compound	space group	case	method	remark	result
Y<sub>2</sub>PbTe<sub>4</sub>	C2/m	-	DFT (LDA)	-	computed bandgap energy 0.55 eV
TiNb2	I4/mmm	(101) surface, 12.4 Å film	DFT (LDA)	-	vacuum work function 3.84 eV
Ra<sub>2</sub>Sn	Fm-3m	(111)-oriented surface, 19.6 Å film	r²SCAN+SOC	-	E<sub>surf</sub> 0.30 J/m²
CoNiZnGe	F-43m	(110) surface, 4.0 Å film	DFT-PBEsol	-	magnetization M 0.00 μB per atom
BaTiO<sub>3</sub>	C222<sub>1</sub>	Ca atom occupying a Ba lattice site (CaBa) (site 1 of 2), 1 in 6	DFT-r2SCAN	doubtful: the result may have an error that comes from the set-up or the analysis	average bond length at the dopant site (12 nearest neighbors) 2.847 Å
Cd<sub>5</sub>ZnSe<sub>2</sub>Te<sub>4</sub>	P3m1	neutral vacant Se site (VSe) (site 1 of 2), 48-atom cell, from the pure elements	DFT-HSE06	-	formation enthalpy 3.09 eV
TaW<sub>5</sub>Mo<sub>2</sub>	Pbam	neutral vacant Ta site (VTa), 32-atom cell, from the pure elements	DFT-r2SCAN	doubtful	formation enthalpy 4.76 eV
Ba4PbSn3O12	Im-3m	neutral Li interstitial, 40-atom cell, from the pure elements	DFT-r2SCAN	-	formation enthalpy -0.21 eV